Computed values

At the r2SCAN level, Re substituting for Mn (Re_Mn) (next to 4 Mn and 4 Si) in cubic trimanganese silicide in Fm-3m (on 1 of 24 sublattice sites) shows a density of states within about 0.4 eV of the Fermi level of 0.664 states/eV per atom, a spin polarisation near the Fermi level of 22.20 %, a net spin moment of the cell of 55.7 μB and a largest spin moment on one atom of 2.936 μB.